Calculations on HfMoN2(100) (Pnma) (t_film = 13.6 Å) with PBEsol yield a surface energy of 3.30 J/m².

With GAM, we obtain for Hf3Ni2Zn (P4/mmm) a computed band gap E_g of 0.00 eV.